Calculated properties

When SiH₂CH₃ adsorbed on Si-terminated Mo₃Si(110) precovered with 8.9 Cl per nm² (simulation cell of 1.35 nm² in the surface plane) is calculated with optB88-vdW//rev-vdW-DF2 (remark: the same calculation in rev-vdW-DF2 missed its lab check on clean surfaces; the layer rearranges into a higher form than its reference, and a lower one may exist), the formation energy (against CH4(g), SiH4(g) and H2(g)) is 0.83 eV and the change in adsorption energy from the clean surface (positive if weaker) is 1.72 eV.

We ran RPBE//rev-vdW-DF2 on AlH(CH₃) adsorbed on Al-terminated Al₃Ti(110) precovered with 15.0 F per nm² (simulation cell of 1.4 nm² in the surface plane) (remark: the same calculation in rev-vdW-DF2 missed its lab check on clean surfaces; the surface itself rearranges; the layer has a lower arrangement that the search missed; may include a further rebuilding of the surface) and found that its formation energy (against Al(s) and CH4(g)) is 0.00 eV.

When a CHOH surface species on C54-TiSi₂(131) with Si and Ti in the outermost layer (axis lengths a < b < c) is calculated with RPBE//rev-vdW-DF2 (remark: the same calculation in rev-vdW-DF2 missed its lab check), the formation energy (against CH4(g), H2O(g) and H2(g)) is 1.75 eV.

When CH₃O adsorbed on Rh(211) with a precoverage of 9.4 CO nm⁻² (simulation cell of 1.07 nm² in the surface plane) is calculated with r2SCAN+rVV10//rev-vdW-DF2 (remark: the same calculation in rev-vdW-DF2 missed its lab check on clean surfaces; the slab's lower magnetic state isn't used), the formation energy (against CH4(g), H2O(g) and H2(g)) is 0.95 eV and the change in adsorption energy from the clean surface (positive if weaker) is 0.57 eV.